orthorhombic Sn6SiS6O2 (space group Imm2) | r²SCAN+rVV10 | frequency of the highest optical mode at Γ in the computed cell: 877.0 cm^-1
orthorhombic Rb3KBr4F4 (space group Amm2) | SevenNet-0 (machine-learned potential) | frequency of the highest optical mode at Γ in the computed cell: 300.1 cm^-1 | KBrF–RbBrF mixing energy (I4/mmm endmembers as reference): 2.772 meV/atom
Mg3Hf3Ir3In2Ga (space group Imm2) | r²SCAN | frequency of the highest optical mode at Γ in the computed cell: 322.3 cm^-1 | MgHfIrIn–MgHfIrGa mixing energy (F-43m endmembers as reference): 2.468 meV/atom
orthorhombic Ca3SeSi3 (space group Cmmm) | PBEsol | frequency of the highest optical mode at Γ in the computed cell: 611.2 cm^-1
orthorhombic InAl3P2As2 (space group Cmm2) | PET-OMAD-S (machine-learned potential) | frequency of the highest optical mode at Γ in the computed cell: 402.6 cm^-1
trigonal AlSF (space group P3m1) | HSE06+D3 | frequency of the highest optical mode at Γ in the computed cell: 836.0 cm^-1
PbS2 (space group Pnnm) | PBEsol | frequency of the highest optical mode at Γ in the computed cell: 485.5 cm^-1
ZnPSeS2 (space group P-1) | HSE06+D3 | frequency of the highest optical mode at Γ in the computed cell: 582.5 cm^-1 | ZnPS3–ZnPSe3 mixing energy (R-3 endmembers as reference): 3.406 meV/atom
rhombohedral Mg3ZnGe2O8 (space group R-3m) | r²SCAN | frequency of the highest optical mode at Γ in the computed cell: 768.0 cm^-1 | Mg2GeO4–Zn2GeO4 mixing energy (Fd-3m endmembers as reference): -2.740 meV/atom
CdHgSe2 (space group P-4m2) | r²SCAN | frequency of the highest optical mode at Γ in the computed cell: 180.4 cm^-1 | CdSe–HgSe mixing energy (F-43m endmembers as reference): 5.292 meV/atom
CdCN2 (space group P21/c), on the lattice of HgCN2 | rVV10 | frequency of the highest optical mode at Γ in the computed cell: 1921 cm^-1
orthorhombic manganese monotelluride (MnTe) (space group Cmc2_1), under biaxial strain of +2.4% in the (100) plane, other dimensions fixed | HSE06 | frequency of the highest optical mode at Γ in the computed cell: 177.2 cm^-1 | largest local magnetic moment (spin contribution): 4.659 μ_B | total energy per atom referenced to zero strain: 9.678 meV/atom | direction-averaged in-plane stress σip (positive for tension): 1.904 GPa; vs experiment: unstrained MnTe (NiAs type, P63/mmc): ordered moment 5 μB (for Mn)
monoclinic copper tantalum niobium oxide Cu4Ta3NbO12 (space group C2) | r²SCAN | frequency of the highest optical mode at Γ in the computed cell: 915.8 cm^-1 | CuNbO3–CuTaO3 mixing energy (C2/m endmembers as reference): 1.338 meV/atom
BiSb3S4Br4 (space group P1) | r²SCAN+D3(BJ) | frequency of the highest optical mode at Γ in the computed cell: 324.8 cm^-1 | SbSBr–BiSBr mixing energy (C2/m endmembers as reference): -2.796 meV/atom
NaAlP2S6 (space group C2) | HSE06+D3 | frequency of the highest optical mode at Γ in the computed cell: 588.2 cm^-1
tetragonal intermetallic Mn3CoNi2 (space group P4/mmm) | PET-OMat-S (machine-learned potential) | frequency of the highest optical mode at Γ in the computed cell: 273.7 cm^-1